{"formula": "adsorbate-free Mo(110)", "case": "Cl atom (bonded to W, and to 3 Mo of the surface; one of 2 alike) of intact adsorbed WCl5, adsorption density 0.89 nm⁻²", "xc": "r2SCAN+rVV10", "remark": "at best metastable, as a reacted form is lower", "bond length Cl-W [Å]": 2.54, "shortest bond length Cl-Mo (to the surface) [Å]": 2.52, "longest bond length Cl-Mo (to the surface) [Å]": 2.86, "height above the adsorbate-free surface's top heavy atom [Å]": 2.1}